Computed values

Formula, Symmetry, System, Theory, Result, experiment
intermetallic CaPd₂Sn₂, "P4̄m2, #115", -, PBEsol, atomic volume 25 A^3/atom, -
chalcopyrite cadmium tin phosphide, -, -, HSE06, E_f -0.2 eV per atom, formation enthalpy -89.8 kJ/mol
TlErTe₂ (thallium erbium telluride), "R3̄m, #166", "temperature: 600, carriers: holes, doping: 19", derived from strained cells' stresses (PBEsol), longitudinal sound velocity 2.9 km s⁻¹, -
AlGe₂Si₅, "P4̄m2, #115", spin-restricted, r2SCAN, E_f 0.1 eV per atom, -